1. tetragonal CuAg4Au4 (I4/mmm): r²SCAN lightness in the CIE L*a*b* color space 90, a* (CIELAB colour) 2, b* (CIELAB color) 26, chroma C* 26
2. CeLu3Ru3 (R3m): r²SCAN lightness in the CIE L*a*b* color space 78, a* (CIELAB colour) 0.00, b* (CIELAB color) 3, chroma C* 3
3. tetragonal HfGa (I41/amd): r²SCAN lightness in the CIE L*a*b* color space 72, a* (CIELAB colour) 6, b* (CIELAB color) 2, chroma C* 6
4. La2Au2Sb (P4/mbm): r2SCAN+rVV10 lightness in the CIE L*a*b* color space 76, a* (CIELAB colour) 7, b* (CIELAB color) 2, chroma C* 7
5. tetragonal tricopper silicide (I4/mmm): r²SCAN lightness in the CIE L*a*b* color space 86, a* (CIELAB colour) -2, b* (CIELAB color) 16, chroma C* 16
6. tetragonal ScZrFeCo (P4mm): r²SCAN lightness in the CIE L*a*b* color space 75, a* (CIELAB colour) 4, b* (CIELAB color) -1, chroma C* 4
7. tetragonal Y2Ru5InSi2 (P4/mbm): r²SCAN lightness in the CIE L*a*b* color space 72, a* (CIELAB colour) 0.00, b* (CIELAB color) -4, chroma C* 4
8. monoclinic HfZrTiPd4P4 (Pm): r²SCAN lightness in the CIE L*a*b* color space 76, a* (CIELAB colour) 2, b* (CIELAB color) 4, chroma C* 4